Calculated properties

Compound; Space group; Theory; Result
tetragonal Ca2FeNPd; No. 123; DFT (r2SCAN); "unscreened Drude plasma frequency ħω_p 1.87 eV; lowest bare plasma energy over all polarisations 1.67 eV; ħω of the lowest plasmon 9.69 eV; negative of the ratio of the real to the imaginary part of the permittivity at 633 nm 0.04; solar absorptance of an opaque sample 48 %; daylight transmission at 10 nm thickness 29 %"
orthorhombic Al2Sc; No. 65; DFT (r2SCAN); "unscreened Drude plasma frequency ħω_p 4.19 eV; lowest bare plasma energy over all polarisations 3.40 eV; ħω of the lowest plasmon 15.08 eV; negative of the ratio of the real to the imaginary part of the permittivity at 633 nm 0.24; solar absorptance of an opaque sample 39 %; daylight transmission at 10 nm thickness 22 %"
BiO2; I41/amd; DFT (r2SCAN); "unscreened Drude plasma frequency ħω_p 3.07 eV; lowest bare plasma energy over all polarisations 2.15 eV; ħω of the lowest plasmon 1.71 eV; energy width of the transparent range above the plasmon 0.67 eV; solar absorptance of an opaque sample 66 %; daylight transmission at 10 nm thickness 92 %"
orthorhombic Hf3Pd2Si3; No. 63; DFT (r2SCAN); "unscreened Drude plasma frequency ħω_p 3.29 eV; lowest bare plasma energy over all polarisations 2.69 eV; ħω of the lowest plasmon 18.40 eV; solar absorptance of an opaque sample 48 %; daylight transmission at 10 nm thickness 24 %; width of the photon-energy range with hyperbolic dispersion 0.00 eV"
orthorhombic PPdRh; No. 62; DFT (r2SCAN); "unscreened Drude plasma frequency ħω_p 2.61 eV; lowest bare plasma energy over all polarisations 2.43 eV; ħω of the lowest plasmon 20.01 eV; solar absorptance of an opaque sample 47 %; daylight transmission at 10 nm thickness 26 %; width of the photon-energy range with hyperbolic dispersion 0.00 eV"
rhombohedral AgRu3Sc4; No. 166; DFT (r2SCAN); "unscreened Drude plasma frequency ħω_p 4.62 eV; ħω of the lowest plasmon 11.35 eV; negative of the ratio of the real to the imaginary part of the permittivity at 633 nm 0.04; solar absorptance of an opaque sample 42 %; daylight transmission at 10 nm thickness 33 %; width of the photon-energy range with hyperbolic dispersion 0.00 eV"
cubic InPrPt4; No. 216; DFT (r2SCAN); "unscreened Drude plasma frequency ħω_p 3.42 eV; ħω of the lowest plasmon 12.73 eV; solar absorptance of an opaque sample 42 %; daylight transmission at 10 nm thickness 15 %; mean ε2 over 800–2500 nm (interband only, no Drude term) 39"
orthorhombic P2Zr; No. 62; DFT (r2SCAN); "unscreened Drude plasma frequency ħω_p 2.25 eV; lowest bare plasma energy over all polarisations 1.57 eV; ħω of the lowest plasmon 19.50 eV; solar absorptance of an opaque sample 51 %; daylight transmission at 10 nm thickness 23 %; width of the photon-energy range with hyperbolic dispersion 0.00 eV"